Crystal; Space group; Case; Theory; Bulk modulus [GPa]; experimental value
PtSn2; Fm-3m; on the lattice of PtGa2; GGA-PBE; 301; -
hcp elemental cadmium; -; -; GGA-PBEsol; 56; bulk modulus 46.7 GPa (300 K)
MoWTi2O8; Cm; -; PET-MAD-S 1.6 (machine-learned potential); 170; -
Ti2Hf2C3N; R-3m, No. 166; -; PET-OMAD-S (machine-learned potential); 239; -
NaAs; P212121, No. 19; -; GGA-PBEsol; 25; -
Hg2SnSe2Te; I4/mmm; -; MACE-MPA-0 (machine-learned potential); 50; -
ZnSiN2; R3m; -; PET-MAD-S 1.6+D3(BJ) (machine-learned potential); 192; -
LiBaH3; Pm-3m; -; GGA-PBEsol; 42; -